Co(111) (Fm-3m), 10.0 Å thick layer by PBEsol+DMFT → largest lasting moment of a d shell in the paramagnet 0.931 μB, largest instantaneous moment of a d shell 1.671 μB, mass enhancement of the quasiparticles 2.344
TaIrCo4 (F-43m), Zn substituting for Co, substitution level 1/16 by PBEsol+DMFT → largest lasting moment of a d shell in the paramagnet 0.522 μB, largest instantaneous moment of a d shell 1.521 μB
W2Pt4Ni3 (C2/m) by PBEsol+DMFT → largest lasting moment of a d shell in the paramagnet 0.092 μB, largest instantaneous moment of a d shell 1.039 μB, mass enhancement of the quasiparticles 1.189
MgFeAlO4 (Imma) by PBEsol+DMFT (remark: not the ground state) → largest lasting moment of a d shell in the paramagnet 4.719 μB, largest instantaneous moment of a d shell 4.745 μB
Ti2PtGe2 (P4/mbm) by PBEsol+DMFT → largest lasting moment of a d shell in the paramagnet 0.219 μB, largest instantaneous moment of a d shell 1.663 μB, mass enhancement of the quasiparticles 1.237
TlNiO3(001) (Pnma), 5.2 Å thick layer by PBEsol+DMFT → largest lasting moment of a d shell in the paramagnet 0.980 μB, largest instantaneous moment of a d shell 1.391 μB, mass enhancement of the quasiparticles 3.552
NiCl2 (P6_3mc) by PBEsol+DMFT → largest lasting moment of a d shell in the paramagnet 1.871 μB, largest instantaneous moment of a d shell 1.905 μB
TiMoSi4 (C2/m) by PBEsol+DMFT → largest lasting moment of a d shell in the paramagnet 0.140 μB, largest instantaneous moment of a d shell 1.712 μB, mass enhancement of the quasiparticles 1.105
Ru4Co4Ni3Rh (Fmm2) by PBEsol+DMFT → largest lasting moment of a d shell in the paramagnet 0.887 μB, largest instantaneous moment of a d shell 1.666 μB, mass enhancement of the quasiparticles 1.921
Fe2TlS2 (I4/mmm) by PBEsol+DMFT → largest lasting moment of a d shell in the paramagnet 0.222 μB, largest instantaneous moment of a d shell 1.812 μB
Co3Ni4Al7 (P4mm), Fe substituting for Al (site 1 of 7), doped with 14.3% iron by PBEsol+DMFT → largest lasting moment of a d shell in the paramagnet 2.549 μB, largest instantaneous moment of a d shell 2.748 μB
RbNiInCl6(11-20) (P312), 6.3 Å thick layer by PBEsol+DMFT → largest lasting moment of a d shell in the paramagnet 1.897 μB, largest instantaneous moment of a d shell 1.925 μB
MnFeSn4(100) (I422), 6.5 Å thick layer by PBEsol+DMFT → largest lasting moment of a d shell in the paramagnet 3.335 μB, largest instantaneous moment of a d shell 3.504 μB
CaPdMnGe2 (I-4m2) by PBEsol+DMFT → largest lasting moment of a d shell in the paramagnet 3.193 μB, largest instantaneous moment of a d shell 3.423 μB
FeAl (Pm-3m), Pd substituting for Al, substitution level 1/16 by PBEsol+DMFT → largest lasting moment of a d shell in the paramagnet 0.625 μB, largest instantaneous moment of a d shell 1.786 μB
rhombohedral Ni3Se2 (R32) by PBEsol+DMFT → largest lasting moment of a d shell in the paramagnet 0.090 μB, largest instantaneous moment of a d shell 1.022 μB, mass enhancement of the quasiparticles 1.547
SrCuMnSe3(110) (Cmcm), 3.7 Å thick layer by PBEsol+DMFT → largest lasting moment of a d shell in the paramagnet 4.061 μB, largest instantaneous moment of a d shell 4.147 μB
Fe2Pd8Sb (C2/m), (110) surface, 7.6 Å film by PBEsol+DMFT → largest lasting moment of a d shell in the paramagnet 3.088 μB, largest instantaneous moment of a d shell 3.176 μB
Zr4Fe2As3 (Amm2) by PBEsol+DMFT → largest lasting moment of a d shell in the paramagnet 1.525 μB, largest instantaneous moment of a d shell 2.171 μB, mass enhancement of the quasiparticles 3.720
MnGaGe (P4/nmm), Zr substituting for Mn, substitution level 1/8 by PBEsol+DMFT → largest lasting moment of a d shell in the paramagnet 2.673 μB, largest instantaneous moment of a d shell 3.069 μB
Hf2Zr3CrN6 (P-3m1), vanadium substituting for Hf, substitution level 1/6 by PBEsol+DMFT → largest lasting moment of a d shell in the paramagnet 2.466 μB, largest instantaneous moment of a d shell 2.785 μB
Co2Cu2Al (I4/mmm), (101) surface, 8.2 Å film by PBEsol+DMFT → largest lasting moment of a d shell in the paramagnet 1.177 μB, largest instantaneous moment of a d shell 1.669 μB, mass enhancement of the quasiparticles 2.403
NbWIr3Co3 (Amm2), Ru substituting for Ir (site 1 of 2), 1 in 12 by PBEsol+DMFT → largest lasting moment of a d shell in the paramagnet 0.324 μB, largest instantaneous moment of a d shell 1.716 μB
In2Ga2ZnCuO8 (Pm) by PBEsol+DMFT → largest lasting moment of a d shell in the paramagnet 0.927 μB, largest instantaneous moment of a d shell 0.967 μB